DFT results

compound  space group  theory  theoretical difference between the minimum direct gap and the fundamental gap with the optimally tuned hybrid functional [eV]
BaCa$_{2}$In$_{6}$O$_{12}$  P-6, hexagonal  an optimally tuned hybrid (PBE-based, with a spin-orbit correction)  0.01
Ag2CdGeS4  Pna21  an optimally tuned hybrid (PBE-based, with a spin-orbit correction)  0.00
Y$_{7}$Cu$_{3}$Te$_{12}$  P1, triclinic  an optimally tuned hybrid (PBE-based, with a spin-orbit correction)  0.97
LaY$_{3}$S$_{6}$  P2$_{1}$/m, monoclinic  an optimally tuned hybrid (PBE-based, with a spin-orbit correction)  0.00